{"formula": "Pd5Au6", "sg": "C2/m, No. 12", "xc": "DFT-PBEsol", "lattice constant a [Å]": 14.61, "lattice constant b [Å]": 10.44, "lattice constant c [Å]": 7.506}